Simulation summary

NiGe2 [Fm-3m, #225] by PBEsol => density of states within about 0.2 eV of the Fermi energy 0.366 states/eV per atom, Fermi-surface average of vF 7.948 10⁵ m/s, Voigt–Reuss–Hill shear modulus 35.02 GPa, VRH-averaged elastic modulus E 96.04 GPa, elastic tensor component C11 168.0 GPa, elastic tensor component C12 102.3 GPa
Fe2Ni2Ga [R-3m], on the lattice of Fe2Ni2Al by HSE12s => density of states within about 0.2 eV of the Fermi energy 0.376 states/eV per atom, spin polarization ratio near the Fermi energy -49.50 %, maximum site-projected spin moment 3.392 Bohr magnetons
Zr2V3Mn [R-3m, #166] by PBEsol => density of states within about 0.2 eV of the Fermi energy 1.198 states/eV per atom, Voigt–Reuss–Hill shear modulus 42.16 GPa, VRH-averaged elastic modulus E 116.8 GPa, elastic tensor component C11 226.1 GPa, elastic tensor component C12 130.9 GPa, elastic tensor component C13 143.5 GPa
Ba2P [Fm-3m, #225] by PBEsol => density of states within about 0.2 eV of the Fermi energy 0.820 states/eV per atom, Fermi-surface average of vF 3.318 10⁵ m/s, Voigt–Reuss–Hill shear modulus 11.05 GPa, VRH-averaged elastic modulus E 29.81 GPa, elastic tensor component C11 62.07 GPa, elastic tensor component C12 18.18 GPa
HfCu6Ga [P4/mmm] by r2SCAN => density of states within about 0.2 eV of the Fermi energy 0.477 states/eV per atom
CdPtSn2O6 [Cmmm, #65], [001] axis strained by +1.5%, remaining dimensions unchanged by BLYP => density of states within about 0.2 eV of the Fermi energy 0.111 states/eV per atom, strain energy 1.952 meV per atom, tension-positive uniaxial stress 3.008 GPa
RhPt2NiAl4 [Cmmm, #65] by BLYP => density of states within about 0.2 eV of the Fermi energy 0.404 states/eV per atom
Pb4SiGe3 [R3m, #160] by HSEsol => density of states within about 0.2 eV of the Fermi energy 0.283 states/eV per atom
Ca2Au2AsSb [P3m1, #156] by optB88-vdW => density of states within about 0.2 eV of the Fermi energy 0.075 states/eV per atom
Sc4Al3 [P6/mmm, #191] by r2SCAN => density of states within about 0.2 eV of the Fermi energy 1.080 states/eV per atom
MoTi4C5 [I4/m, #87] by SCAN => density of states within about 0.2 eV of the Fermi energy 0.282 states/eV per atom
LaRh2Si2C [I4/mmm] by PBEsol => density of states within about 0.2 eV of the Fermi energy 0.455 states/eV per atom, Voigt–Reuss–Hill shear modulus 65.90 GPa, VRH-averaged elastic modulus E 175.4 GPa, elastic tensor component C11 233.5 GPa, elastic tensor component C12 139.3 GPa, elastic tensor component C13 129.1 GPa
TiZrC [P3m1, #156] by PBEsol => density of states within about 0.2 eV of the Fermi energy 0.685 states/eV per atom, Fermi-surface average of vF 2.672 10⁵ m/s, unscreened plasma energy averaged over polarisation directions 3.170 eV, bare in-plane plasma frequency ωp,ab 3.561 eV, ωp ∥ c 2.188 eV, direction-averaged ρλ 16.61 10⁻¹⁶ Ω m²
Ti3Ir [Cmcm, #63] by optPBE-vdW => density of states within about 0.2 eV of the Fermi energy 1.003 states/eV per atom
ScAgPdIn [F-43m, #216] by r2SCAN => density of states within about 0.2 eV of the Fermi energy 0.517 states/eV per atom, Fermi-surface average of vF 5.498 10⁵ m/s
IrPt3 [Pmmm, #47] by PBEsol => density of states within about 0.2 eV of the Fermi energy 1.567 states/eV per atom, Fermi-surface average of vF 3.215 10⁵ m/s, unscreened plasma energy averaged over polarisation directions 6.849 eV, direction-averaged ρλ 4.683 10⁻¹⁶ Ω m²
Sc2CuPd [Fm-3m, #225], with the lattice vectors of Sc2PtPd by r2SCAN => density of states within about 0.2 eV of the Fermi energy 0.683 states/eV per atom, Fermi-surface average of vF 5.383 10⁵ m/s, unscreened plasma energy averaged over polarisation directions 5.803 eV, direction-averaged ρλ 8.643 10⁻¹⁶ Ω m²
Cu2Ge [Fm-3m, #225] by PBEsol => density of states within about 0.2 eV of the Fermi energy 0.377 states/eV per atom, Fermi-surface average of vF 10.49 10⁵ m/s
Pd3Zn [I4/mmm] by HSE06 => density of states within about 0.2 eV of the Fermi energy 0.360 states/eV per atom, Fermi-surface average of vF 3.683 10⁵ m/s
SrPtZn [P6_3/mmc, #194] by r2SCAN (remark: doubtful) => density of states within about 0.2 eV of the Fermi energy 0.355 states/eV per atom
Zr2InN [R3m] by LDA => density of states within about 0.2 eV of the Fermi energy 0.464 states/eV per atom, Fermi-surface average of vF 3.682 10⁵ m/s
SrAuIn2Ge [I4mm, #107] by LDA => density of states within about 0.2 eV of the Fermi energy 0.245 states/eV per atom
ZrTaVSi6 [P2, #3] by r2SCAN => density of states within about 0.2 eV of the Fermi energy 0.254 states/eV per atom
SrAu2Ga [C2/m, #12], with the lattice vectors of SrCu2Ga by WC => density of states within about 0.2 eV of the Fermi energy 0.498 states/eV per atom, Fermi-surface average of vF 7.136 10⁵ m/s
Ga2PSb [R3m], +1.2% uniaxial strain along [0001] by LDA => density of states within about 0.2 eV of the Fermi energy 0.047 states/eV per atom
DyTi2Co2 [I4/mmm, #139], +0.75% uniaxial strain parallel to [100] by PBEsol+U+SOC => density of states within about 0.2 eV of the Fermi energy 0.847 states/eV per atom, maximum site-projected spin moment 4.934 Bohr magnetons, maximum absolute site-resolved orbital moment m_orb 2.838 Bohr magnetons
AgSc4Zr [P4/mmm, #123], with the lattice vectors of MgSc4Zr by PBEsol+SOC => density of states within about 0.2 eV of the Fermi energy 1.597 states/eV per atom
Ga2SnPbSe2 [Cm], on the lattice of Ga2SnGeSe2 by rVV10 => density of states within about 0.2 eV of the Fermi energy 0.370 states/eV per atom
Ti4WNi3 [P4/mmm, #123] by vdW-DF3-opt2 => density of states within about 0.2 eV of the Fermi energy 1.233 states/eV per atom
ScGaAl [P-6m2, #187] by HSE06 => density of states within about 0.2 eV of the Fermi energy 0.316 states/eV per atom, Fermi-surface average of vF 6.725 10⁵ m/s
CoCu2In [P4/mmm] by PBEsol+SOC (remark: doubtful: the average over energy may be far from the value at the Fermi level itself, and can even change the other way) => density of states within about 0.2 eV of the Fermi energy 0.442 states/eV per atom
Y2ZnSi [Amm2] by vdW-DF-cx => density of states within about 0.2 eV of the Fermi energy 0.960 states/eV per atom, Fermi-surface average of vF 2.310 10⁵ m/s